Computed values

Task: estimate the r²SCAN+SOC result for Fe2Co3Pt3 in Pmmm.
Answer: anisotropy constant K 4.21 MJ/m³, MCA energy 0.55 meV per magnetic atom, μ₀H_K 7.2 T, magnetic hardness parameter κ 1.56 and theoretical limit of the magnetic energy product (BH)_max 433 kJ/m³

Q: What does r²SCAN give for LiHSeO3 in P212121?
A: The rms displacement of Li along the a axis at 298 K is 0.145 angstrom, the rms displacement of Li along the b axis at 298 K is 0.143 angstrom, the √⟨u_c²⟩ of Li at 298 K is 0.124 angstrom, the rms displacement of H along the a axis at 298 K is 0.172 angstrom, the rms displacement of H along the b axis at 298 K is 0.158 angstrom and the √⟨u_c²⟩ of H at 298 K is 0.198 angstrom.